{"compound": "HfTaSi", "space_group": "Fmmm", "system": "(110) surface, 8.9-Å-thick slab", "method": "SevenNet-l3i5 (machine-learned potential)", "E_surf [J m⁻²]": 2.12}
{"compound": "NbAl5", "space_group": "P6322", "system": "(10-10) surface, 8.7 Å film", "method": "PBE", "calculated E_gap [eV]": 0.00}